| formula | symmetry | case | functional | volume per atom [Å3/atom] |
|---|---|---|---|---|
| Ge₅Si₅Sn₆ | P3m1 | - | DFT (PBEsol) | 26.0 |
| BC₃V₃ | Imm2 | - | PET-OMat-S (machine-learned potential) | 8.1 |
| FeNi₃Pt₂ | Pmmm | 4 GPa | r2SCAN meta-GGA | 12.3 |
| Na2ScBiSe2S2 | P2/m | +1.5% biaxial strain in the (001) plane | vdW-DF-cx | 23.8 |